{"compound": "amorphous SiO2 with 4.1 OH per nm²", "system": "B atom (bonded to 3 H, and to O of the surface) of intact adsorbed BH3, coverage 0.69 per nm²", "method": "r2SCAN ΔSCF on r2SCAN+rVV10 geometries", "remark": "not checked against measurements; one small patch, and a learned potential made the glass; the surface is metastable, as it has a lower form; at best metastable, as a reacted form is lower", "core-level B 1s binding-energy shift (relative to B bonded to 3 H in gaseous BH3) [eV]": -3.23, "initial-state part of the B 1s shift (relative to B bonded to 3 H in gaseous BH3) [eV]": -1.26, "final-state (screening) part of the B 1s shift (relative to B bonded to 3 H in gaseous BH3) [eV]": -1.97}
{"compound": "amorphous Si3N4 with 4.3 NH2 and 4.3 NH per nm²", "system": "tricarbonyl(trimethylenemethane)ruthenium adsorbed on a full inhibitor layer of acetylacetone (enol) (bound by Hacac + NH2* → C5H7O2* + NH3; 3.4 per nm²), less one molecule per cell,, 1.16 nm² cell", "method": "HSE06-D3(BJ)//r2SCAN+rVV10", "remark": "not checked against measurements; one patch of a glass that a learned potential made; the slab has a lower form", "molecular adsorption energy (negative if bound) [eV]": -0.58}